crystal	space group	functional	result
RhPtCu2Zn4	I4/mmm	DFT-r2SCAN	modulus of rigidity 49 GPa
alpha-PbO2-type MnF2	-	r2SCAN with spin-orbit coupling in second variation	orbital magnetic moment of the most magnetic atom (r2SCAN) 0.000 μB
FeGa2Se4	I-4	DFT-r2SCAN	formation energy from the elements -0.6 eV/atom
CoI6	#88	r2SCAN+U	net magnetic moment μ 0.0 Bohr magnetons per atom
PbIn6I10	P-31c	r2SCAN+rVV10	formation energy from the elements -0.5 eV/atom
SrCu2GeS4	#121	AFQMC on cohesion (with the RPA's size correction)	atomisation energy per atom calculated with AFQMC 4.06 eV/atom; correlation share of E_coh 42 %
KBe4SbO7	P63mc	DFT-r2SCAN	formation energy from the elements -2.5 eV/atom
AgAuSe2	#14	DFT-HSE06	net magnetic moment μ 0.0 Bohr magnetons per atom
FeS16	#81	DFT-PBE	net magnetic moment μ 0.0 Bohr magnetons per atom
CdMn3O4	P-43m	r2SCAN+U, by a search for non-collinear orders	M_tot (noncollinear) 0.00 μB per formula unit
Zn2SiS4	#31	r2SCAN+rVV10	formation energy from the elements -0.9 eV/atom
CaAgSn	P-6m2	DFT-r2SCAN	cell volume per atom 25 Å³/atom
PdSeS	#14	r2SCAN+rVV10	cell volume per atom 21 Å³/atom
Rb2BeCo2Se4	#134	DFT-r2SCAN	cell volume per atom 25 Å³/atom
Na3AsS4	#114	DFT-r2SCAN	net magnetic moment μ 0.0 Bohr magnetons per atom
In4PbBi4	#156	DFT-r2SCAN	net magnetic moment μ 0.0 Bohr magnetons per atom
Na2ZnO2	#60	DFT-r2SCAN	cell volume per atom 13 Å³/atom
Ce3BiO4Cl4	Pmm2	r2SCAN+U	calculated band gap 1.5 eV
W3Se2Br12	#12	an optimally tuned hybrid (PBE-based, with a spin-orbit correction)	calculated Eg^dir − Eg (optimally tuned hybrid) 0.03 eV
Co3Zn	Pm-3m	DFT-r2SCAN	net magnetic moment μ 1.3 Bohr magnetons per atom
CsC2N3	P1	r2SCAN+rVV10	density 3.49 g/cc; cohesive energy 5.38 eV/atom
Rb2LiIrF6	Fm-3m	DFT-r2SCAN	cell volume per atom 14 Å³/atom
TiCrP	#189	DFT-r2SCAN	compression modulus 208 GPa
TlSbO3	R-3	DFT-HSE06	calculated minimum vertical gap between the valence and conduction bands 3.39 eV
MnSb2O6	#162	DFT-r2SCAN	density 5.99 g/cc; formation energy with respect to competing phases 41 meV/atom; cohesive energy 4.47 eV/atom
Th2Zn17-type Sm2Zn17	-	DFT-r2SCAN	formation energy from the elements -0.3 eV/atom
Ce3Mo2N6	#139	DFT-r2SCAN	largest atomic magnetic moment 0.66 μB; saturation magnetic polarisation Js 0.00 T; magnitude of the spin polarisation P at the Fermi energy 0.0 %; energy of the lowest non-ferromagnetic order relative to the ferromagnetic state -16 meV per magnetic atom
MgMnNbVO6	#146	DFT-r2SCAN	density 4.88 g/cc; cohesive energy 5.99 eV/atom
RbLiPt	#194	DFT-r2SCAN	net magnetic moment μ 0.0 Bohr magnetons per atom
Li3Ag2F10	#35	DFT-r2SCAN	cell volume per atom 13 Å³/atom
Sr2NiH6	I4/mmm	DFT-r2SCAN	formation energy from the elements -0.5 eV/atom
PaO2F	#63	r2SCAN+rVV10	net magnetic moment μ 0.0 Bohr magnetons per atom